GGA-PBE predicts that PtPdGe2 in P21/m has a density of states N(E) averaged over approximately EF ± 0.2 eV of 0.260 states/eV per atom.

GGA-PBE predicts that InGa2P3 in P3m1 (-2.4% biaxial strain parallel to (11-20)) has a lowest zone-centre optic mode frequency (negative when imaginary) of 53.22 cm⁻¹.

GGA-PBE gives SnSi7 in P-43m (+1% biaxial strain in the (001) plane, other dimensions held) a lowest zone-centre optic mode frequency (negative when imaginary) of 100.3 cm⁻¹.

GGA-PBEsol gives Nb2C in P-3m1 (-1% biaxial strain in the (0001) plane) a density of states N(E) averaged over approximately EF ± 0.2 eV of 0.453 states/eV per atom, a strain-induced change in total energy of 4.320 meV per atom and an average in-plane normal stress (+ tensile, − compressive) of -5.179 GPa.